| Formula | Space group | Case | Functional | Result | experiment |
|---|---|---|---|---|---|
| Ge2InNbO6 | Amm2 | - | DFT (PBE) | direction-averaged hole mass mh (harmonic mean) 0.988 m0 | - |
| Si3CGe2 | P3m1 | -3% equibiaxial strain in (0001) | DFT (PBEsol) | cell length a 3.533 Å; unit-cell edge length c 9.256 Å; density 4.008 g cm⁻³; ⟨dNN⟩ 2.131 Å; shortest Ge–X distance (X in the first shell) 2.288 Å; maximum distance from Ge to its first-shell neighbors 2.386 Å | - |
| InCuO | Cmme | - | DFT (PBEsol) | N(E) within ~0.4 eV of EF 0.174 states/eV per atom | - |
| indium monoantimonide | - | uniaxial ε_[110] = +2%, ε⊥ = 0 | DFT (PBE) | calculated band gap 0.00 eV | unstrained InSb (F-43m): band gap 0.17 eV (298 K) |